DFT (PBE) predicts that TaAgF6 [Fm-3m] has a calculated band gap Eg of 3.8 eV.

r2SCAN+U predicts that Pt2CoNiO6 [Cmmm] has a bulk modulus of 228 GPa.

PBEsol, on the structure from HSEsol gives MgNaAs [Pnma] a PBEsol high-frequency dielectric constant of 9.05.

r2SCAN meta-GGA predicts that ReLa2O5 [I4/m] has a mass per unit volume of 7.49 g/cm^3, a signed distance to the hull of all other phases (positive above) of -48 meV per atom and a cohesive energy Ec of 6.77 eV/atom.

HSEsol gives TaRbS3 [P6_3mc] a calculated band gap Eg of 0.8 eV.

r2SCAN meta-GGA gives Mn2RuPd [Fm-3m] a volume of 14 Å³/atom.

r2SCAN meta-GGA predicts that Ga3Zr5 [P6_3/mcm] has a mass per unit volume of 6.76 g/cm^3, a cohesive energy Ec of 5.20 eV/atom and a total density of states (TDOS) at EF of 0.63 per eV per atom.

r2SCAN meta-GGA predicts that MoTlLiO4 [Cm] has a calculated band gap Eg of 3.9 eV.